First-principles data

Task: estimate the PBE+D3(BJ) result for a (112̄0) slab of Al₂Ga₃As₃Sb₂ (space group R3m) (6.2 Å film) (remark: doubtful: it includes the strain energy of another functional's geometry).
Answer: E_surf 0.80 J m⁻²

Task: estimate the DFT-PBEsol result for a (100) slab of Ni₂Fe₅ (space group C2/m) (12.2 Å film).
Answer: magnetization M 1.97 μ_B/atom

Q: What does DFT-r2SCAN give for a neutral indium-site vacancy (site 1 of 2) in AlIn₂N₃ (space group P3m1) (24-atom cell, from the pure elements)?
A: The energy of formation is 6.34 eV.

Q: What does r²SCAN+rVV10 give for a (112̄0) slab of AlGa₂N₃ (space group P3m1) (9.5 Å film)?
A: The electron affinity (EA) is 3.85 eV.